Calculated properties

Crystal & Case & Functional & Remark & Result \\
\hline
Si adatom on Ni/Si-terminated δ-Ni2Si(001) & bulk-terminated, minimum-surface-energy termination & PBEsol & not checked against measurements; its lowest form is Si on Ni's site plus Ni adatom; this ideal face wouldn't be stable in equilibrium & effective formation energy (against the bulk, stoichiometric crystal at 300 °C) 0.81 eV \\
gas-phase dissociative ionization e⁻ + ZnCl2(NHMe2) → ZnCl(NHMe2) + Cl⁺ + 2 e⁻ & - & CCSD(T)//ωB97X-D3(BJ) & not checked against measurements & thermochemical threshold energy at 0 K 17.63 eV \\
uncovered Nb(110) surface & reaction NH3 → NH2* + H* (dissociative adsorption), A = 1.23 nm² per surface cell & rev-vdW-DF2//r2SCAN+rVV10 & r2SCAN+rVV10 missed its lab check on barriers & activation barrier (from the adsorbed state) 0.63 eV; transition-state energy (relative to the separated reactants) -0.35 eV; reverse barrier 1.88 eV \\
Si(100)-(2×1), with one H on each dimer atom & band of the C-N stretch of N bonded to C and Mo (mixed with the Mo-N stretch of N bonded to C and Mo; the 3rd highest in wavenumber of 3 such; 2 modes per cell) at the reacting site after the step Si-H* + Mo(NtBu)2(NMe2)2 → Si-Mo(NtBu)2(NMe2)* + HNMe2, 1.2 nm² cell & PBEsol & the product may have lower forms & harmonic wavenumber (intensity-weighted mean) 584 cm-1 \\